mono-Cl-terminated Si(111), one Cl per top-layer Si, etch step (*Si)2SiCl2 → the surface without it + SiCl2(g) (SiCl2 leaving; once the site has reacted with 1 HCl), surface unit cell of 1.15 nm² by HSE06-D3(BJ)//r2SCAN+rVV10 (remark: r2SCAN+rVV10 missed its lab check on desorption; includes the strain of a crowded layer) => reaction energy (to the separated products) 2.41 eV, desorption energy of the gaseous product 0.54 eV
amorphous HfO2 with 6.7 OH per nm², reaction O-H* + HfCp2Cl2 → O-Hf(C5H5)2Cl* + HCl (HfCp2Cl2 = dichlorobis(cyclopentadienyl)hafnium) at a full inhibitor layer of aniline (bound by aniline + OH* → C6H6N* + H2O; 4.2 per nm²), less one molecule per cell,, 1.19 nm² cell by ωB97M-V//r2SCAN+rVV10 (remark: not checked against measurements; a surface atom is drawn up, over an unknown barrier; one patch of a glass that a learned potential made) => reaction energy (from the separated reactants to the separated products) 1.41 eV
clean Ru(0001) surface, reaction [C5H7O2]* + Ru(chd)(CO)3 → [C5H7O2]Ru(chd)(CO)2* + CO (Ru(chd)(CO)3 = tricarbonyl(1,3-cyclohexadiene)ruthenium) at a full inhibitor layer of acetylacetone (enol) (bound by Hacac → C5H7O2* + ½ H2; 2.5 per nm²), less one molecule per cell,, 1.57 nm² surface unit cell by r2SCAN+rVV10 (remark: not checked against measurements) => reaction energy (from the separated reactants to the adsorbed products) -1.26 eV, reaction energy (from the separated reactants to the separated products) 0.64 eV
AlH(acac)(a) → AlH(a) + acac(a) on nickel(111), acac: acetylacetonate by r2SCAN+rVV10//rev-vdW-DF2 (remark: this method puts whole depositions too far uphill) => reaction energy (each species adsorbed separately) 1.13 eV
reaction SiH2N(C(CH3)(NCH(CH3)2))(CH(CH3)2)* → iPr-amd* + SiH2* on Ni/Si-terminated NiSi(010) (axes b < a < c), iPr-amd: N,N'-diisopropylacetamidinate by RPBE//rev-vdW-DF2 (remark: not checked against measurements) => reaction energy (each species adsorbed separately) -0.55 eV
elementary step CH2CH* → CH2C* + H* on Si-terminated MoSi2(10-11) (hexagonal phase) by r2SCAN+rVV10//rev-vdW-DF2 (remark: not checked against measurements) => reaction energy (each species adsorbed separately) -0.03 eV
amorphous TiO2 with 4.1×10¹⁴ OH/cm², reaction [C4H9S]* + MoCl5 → Cl* + [C4H9S]MoCl4 at a full inhibitor layer of butanethiol (bound by BuSH + OH* → C4H9S* + H2O; 2.7 per nm²), 1.46 nm² surface unit cell by optB88-vdW//r2SCAN+rVV10 (remark: not checked against measurements; one patch of a glass that a learned potential made; the separated products may be too high) => reaction energy (from the separated reactants to the separated products) -0.38 eV
the reaction Rh(EtCp)(cod)* + O* → Rh(cyclo[CCH2CH2CHCHCH2CH2CH])(EtCp)* + OH* on Rh(211), cod: 1,5-cyclooctadiene by RPBE//rev-vdW-DF2 (remark: this method puts whole depositions too far uphill) => reaction energy (each species adsorbed separately) -1.30 eV
dissociation of adsorbed BH3 into adsorbed BH2 and H on Cu(111) by RPBE//rev-vdW-DF2 (remark: not checked against measurements) => reaction energy (each species adsorbed separately) 0.41 eV
reaction Mo((CH3)3CN)2(N(CH3)2)N* → Mo((CH3)3CN)2(N(CH3)2)* + N* on Mo/N-terminated β-Mo2N(001) by RPBE//rev-vdW-DF2 (remark: this method puts whole depositions too far uphill; the program warned about an electronic state) => reaction energy (each species adsorbed separately) -0.18 eV
the reaction AlCl2F* → AlClF* + Cl* on Al/Rh-terminated RhAl(110) by optB88-vdW//rev-vdW-DF2 (remark: this method puts whole depositions too far uphill) => reaction energy (each species adsorbed separately) -0.07 eV
amorphous Ta2O5 with 4.7 OH per nm², reaction O-H* + MoO2Cl2 → O-MoOCl2(OH)*, 1.27 nm² cell by HSE06-D3(BJ)//r2SCAN+rVV10 (remark: not checked against measurements; one patch of a glass that a learned potential made; other bonds change too; the slab has a lower form) => reaction energy (from the separated reactants to the adsorbed products, with the surface annealed) -1.95 eV
otherwise clean Si0.5Ge0.5(001)-2×1, strained to the lattice of Si (−2.0%), reaction H* + H* → H2(g) (recombinative desorption) at neighbouring atoms of two dimers in one row (Ge-H and Ge-H), 2.36 nm² cell by r2SCAN+rVV10 (remark: not checked against measurements; a state with two lone dangling bonds may have a lower, spin-polarized form; one random arrangement of the alloy) => reaction energy (to the separated products) 1.00 eV, reaction energy (to the adsorbed products, before desorption) 0.92 eV, desorption energy of the gaseous product 0.07 eV
vitreous GeO2, reaction Ge-O + H2 → Ge-H + H-O of one molecule with one Ge-O bond, minimum encountered when sampling such bonds by rev-vdW-DF2 on r2SCAN+rVV10 geometries (remark: the same calculation in r2SCAN+rVV10 missed its lab check on reaction energies; a learned potential made the glass; reducing the cations instead may be far more favourable) => reaction energy (from the free gas and the empty glass, negative if favourable) -0.77 eV
reaction Ir(acac)(CO)2* → Ir(acac)(CO)* + CO* on Ir(111), acac: acetylacetonate by rev-vdW-DF2 (remark: this method puts whole depositions too far uphill) => reaction energy (each species adsorbed separately) -0.07 eV
otherwise adsorbate-free Ge(001)-(2×1), reaction SiH2* → SiH* + H* (decomposition of an adsorbed fragment; the group's H moves to a surface Ge atom that is bonded to its site) bridging neighbouring atoms of two dimers in one row (Ge and Sn), surface cell area 2.56 nm² by RPBE//r2SCAN+rVV10 (remark: not checked against measurements; the initial surface has a lower form; the surface rearranged as it relaxed) => reaction energy (to the product, at the best site found) -0.03 eV
amorphous SiO2 with 4.1×10¹⁴ OH/cm², reaction O-H* + Mo(PhEt)2 → O-Mo(PhEt)(PhEt·H)* (Mo(PhEt)2 = bis(ethylbenzene)molybdenum) at a full inhibitor layer of bis(dimethylamino)dimethylsilane (bound by SiMe2(NMe2)2 + H* → SiC4H12N* + C2H7N; 2.1 per nm²), less one molecule per cell,, 1.45 nm² surface unit cell by r2SCAN+rVV10 (remark: not checked against measurements; one patch of a glass that a learned potential made; the reference layer relaxed to a lower form; the slab has a lower form) => reaction energy (from the separated reactants to the adsorbed products) -0.13 eV
reaction MoO2(CH3C(O)CHC(CH2)O)(acac)* → MoO2(acac)* + CH3C(O)CHC(CH2)O* on Mo(321), acac: acetylacetonate by r2SCAN+rVV10//rev-vdW-DF2 (remark: this method puts whole depositions too far uphill) => reaction energy (each species adsorbed separately) -1.22 eV
breakup of surface-bound SiCl2I2 into surface-bound SiCl2I and I fragments on (021)-oriented, Si-terminated C49 TiSi2 (crystal axes chosen so that a < c < b) by rev-vdW-DF2 (remark: not checked against measurements; the surface itself rearranges; a bond is so stretched that an adsorbate may be little more than its pieces) => reaction energy (each species adsorbed separately) -1.50 eV
elementary step CH3CH* + * → CH2CH* + H* on Mo3Si(110) with Si termination by r2SCAN+rVV10//rev-vdW-DF2 (remark: not checked against measurements) => reaction energy (each species adsorbed separately) 0.22 eV
Re(0001) with a terrace F coverage of 1.0 nm⁻², etch step *Re + *F → ReF(g) (the Re is an adatom, and takes F from the terrace), surface unit cell of 1.05 nm² by RPBE//r2SCAN+rVV10 (remark: not checked against measurements; the open-shell product is less sure) => reaction energy (to the separated products) 5.11 eV, desorption energy of the gaseous product 6.44 eV
clean Si0.75Ge0.25(001)-2×1, strained to the lattice of Si (−1.0%), reaction BH3(g) → BH2* + H* (dissociative adsorption; BH2 goes to the Ge atom and H to the Si atom) at the two atoms of one dimer (bare Si and bare Ge), 2.36 nm² cell by RPBE//r2SCAN+rVV10 (remark: not checked against measurements; one random arrangement of the alloy; other bonds change too) => reaction energy (from the separated reactants to the product) -1.21 eV
hydrogen-covered germanium (110) surface, reaction BH3(g) + H* → BH2* + H2(g) (exchange with a surface group; the two bonds swap partners) at a surface Ge atom, surface cell area 1.36 nm² by rev-vdW-DF2//r2SCAN+rVV10 (remark: not checked against measurements) => reaction energy (from the separated reactants to the separated products) -0.32 eV
elementary step SiH3F* → SiH3* + F* at the Co/Si-terminated (100) surface of CoSi by optB88-vdW//rev-vdW-DF2 (remark: not checked against measurements) => reaction energy (each species adsorbed separately) 0.02 eV
elementary step Ti(NH2)F* → Ti(NH2)* + F* at the N/Ti-terminated (100) surface of TiN by RPBE//rev-vdW-DF2 (remark: this method puts whole depositions too far uphill) => reaction energy (each species adsorbed separately) 1.47 eV
dissociation of Ir(CH3C(CH2)CH3)F5* into IrF5* and CH3C(CH2)CH3* on Al/Ir-terminated IrAl(110) by RPBE//rev-vdW-DF2 (remark: this method puts whole depositions too far uphill) => reaction energy (each species adsorbed separately) -0.45 eV
(110) surface of RuAl with 4.0 terrace Br per nm², etch step *AlBr + *Br → AlBr2(g) (the Al is an adatom, and takes Br from the terrace), surface unit cell of 1.00 nm² by RPBE//r2SCAN+rVV10 (remark: not checked against measurements; its electronic state is in doubt; other bonds change too; r2SCAN+rVV10's magnetism here may be an artefact; the open-shell product is less sure) => reaction energy (to the separated products) 2.87 eV, desorption energy of the gaseous product 2.91 eV, desorption energy of the gaseous product (from its lowest adsorbed form found) 2.65 eV
dissociation of adsorbed PF2O into adsorbed PF2 and O on Co(0001) by optB88-vdW//rev-vdW-DF2 (remark: not checked against measurements) => reaction energy (each species adsorbed separately) 0.15 eV
reaction CH2CHCHC* → CHCHCHC* + H* on Ru/Si-terminated CsCl-type RuSi(110) by RPBE//rev-vdW-DF2 (remark: not checked against measurements) => reaction energy (each species adsorbed separately) 0.64 eV
elementary step AlH(CH3)2* + * → Al(CH3)2* + H* on Al3Ti(110) with Al termination by r2SCAN+rVV10//rev-vdW-DF2 (remark: this method puts whole depositions too far uphill) => reaction energy (each species adsorbed separately) 0.07 eV
BC* → B* + C* on TaSi2(10-12) (Si-terminated) by rev-vdW-DF2 (remark: not checked against measurements; the surface itself rearranges) => reaction energy (each species adsorbed separately) 0.52 eV
Cu2O(100) with 5.6 bridging OH per nm² (a model of copper's native oxide), reaction HfCl4 → HfCl3* + Cl* at a full inhibitor layer of (dimethylamino)trimethylsilane (bound by SiMe3(NMe2) + H* → SiC3H9* + C2H7N; 2.8 per nm²), 1.43 nm² cell by optB88-vdW//r2SCAN+rVV10 (remark: not checked against measurements; a product has no bond to the surface, and might desorb; a surface atom is drawn up, over an unknown barrier) => reaction energy (from the separated reactants to the adsorbed products) -1.06 eV